Computed values

When BeNaSb (space group P6_3/mmc) is calculated with r2SCAN+rVV10, the crystallographic density D_x is 3.74 g cm⁻³, the energy relative to the most stable decomposition products is 5 meV atom⁻¹ and the cohesive energy of the solid is 2.89 eV per atom. In experiments on it, the density is 3.71 g/cm³ (Ni2In type, directly measured density).
We ran r²SCAN on WMgNaN3 (space group Pca2_1) and found that its crystallographic density D_x is 5.29 g cm⁻³, its energy relative to the most stable decomposition products is 42 meV atom⁻¹ and its cohesive energy of the solid is 4.98 eV per atom.
When Ti10Si3B17 (space group Cmcm) is calculated with GGA-PBEsol, the crystallographic density D_x is 4.51 g cm⁻³, the energy relative to the most stable decomposition products is 34 meV atom⁻¹ and the electronic DOS g(E_F) is 0.17 per eV per atom.
We ran r2SCAN+D4 on HgSb2O6 (space group P-31m) and found that its crystallographic density D_x is 7.58 g cm⁻³ and its energy relative to the most stable decomposition products is -3 meV atom⁻¹.
When hexagonal Fe2P is calculated with r²SCAN, the crystallographic density D_x is 7.21 g cm⁻³, the energy relative to the most stable decomposition products is 19 meV atom⁻¹, the cohesive energy of the solid is 4.54 eV per atom and the electronic DOS g(E_F) is 0.44 per eV per atom. In experiments on Fe2P (P-62m), the density is 6.8 g/cm³ (300 K).
We ran r2SCANh on Sr5Ag6Hg(AsO4)6 (space group P-1) and found that its crystallographic density D_x is 5.63 g cm⁻³.
We ran r²SCAN on Na6WO8 (space group Fd-3m) and found that its crystallographic density D_x is 2.93 g cm⁻³, its energy relative to the most stable decomposition products is 294 meV atom⁻¹ and its cohesive energy of the solid is 3.96 eV per atom.
We ran r2SCAN+U on Ti5Ca6H4O14 (space group P1) (non-spin-polarized) and found that its crystallographic density D_x is 3.45 g cm⁻³.
When Y2Mg2Si2Te (space group R3m) is calculated with r2SCAN+rVV10, the crystallographic density D_x is 3.75 g cm⁻³, the energy relative to the most stable decomposition products is 157 meV atom⁻¹ and the cohesive energy of the solid is 4.20 eV per atom.
When Hg2Ti3B4 (space group P-3m1) is calculated with r2SCAN+rVV10, the crystallographic density D_x is 8.98 g cm⁻³, the energy relative to the most stable decomposition products is 13 meV atom⁻¹, the cohesive energy of the solid is 5.38 eV per atom and the electronic DOS g(E_F) is 0.21 per eV per atom.
When ZrBaSeS2 (space group P4/mbm) is calculated with r2SCAN+rVV10, the crystallographic density D_x is 4.79 g cm⁻³ and the cohesive energy of the solid is 5.48 eV per atom.
When W2Ti13O32 (space group C2) is calculated with r2SCAN+rVV10, the crystallographic density D_x is 4.58 g cm⁻³, the energy relative to the most stable decomposition products is 35 meV atom⁻¹ and the cohesive energy of the solid is 6.82 eV per atom.